DFT results

The etch step HBr(g) → Br (on 1 Zr) + H (on 1 O) (HBr splitting its H-Br bond, starting over Zr and O) on monoclinic-phase ZrO$_{2}$(001) hydroxylated to 7.5 bridging OH per nm² (cell area 1.07 nm²) was studied in r²SCAN+rVV10 (remark: not checked against measurements; no saddle was found), where its E$_{act}$ (measured from the beginning of the reaction pathway) equals 0.00 eV.